First-principles data

| compound | symmetry | functional | result |
|---|---|---|---|
| hexagonal Ba3BeZn2Si3 | P-62m | DFT-r2SCAN | magnetic moment 0.00 μB/atom |
| monoclinic NaLiNi2F6 | Pc | DFT-r2SCAN | volume 10.8 Å³/atom |